Calculated properties

Crystal  Symmetry  Case  Functional  Remark  E_surf [J/m²]
CsICl6  R-3m, No. 166  (11-20) face, slab thickness = 5.0 Å  DFT-LDA  -  0.11
intermetallic Zr2Sn  I4/mcm, No. 140  (101) face, slab thickness = 4.4 Å  PET-OMat-S (machine-learned potential)  -  1.34
cobalt nickel arsenide CoNiAs  P-62m, No. 189  (10-10) face, slab thickness = 15.6 Å  HSE06 hybrid DFT  doubtful: it includes the strain energy of another functional's geometry  1.78
intermetallic Pt3Ni4  R-3m, No. 166  (11-20) face, slab thickness = 6.6 Å  PET-OMat-S (machine-learned potential)  -  2.04
magnesium mercury telluride MgHgTe2  I-42d, No. 122  (110) face, slab thickness = 9.1 Å  r²SCAN+D3(BJ)  -  0.36
intermetallic LaAg3Zn2  P6_3/mmc, No. 194  (10-10) face, slab thickness = 3.9 Å  DFT (PBEsol)  -  1.07
intermetallic RuAl2  I4/mmm, No. 139  (001) face, slab thickness = 8.4 Å  DFT-LDA  doubtful: it includes the strain energy of another functional's geometry  1.88
magnesium scandium boride MgSc2B6  P6/mmm, No. 191  (10-10) face, slab thickness = 4.7 Å  vdW-DF-cx  doubtful: it includes the strain energy of another functional's geometry  3.36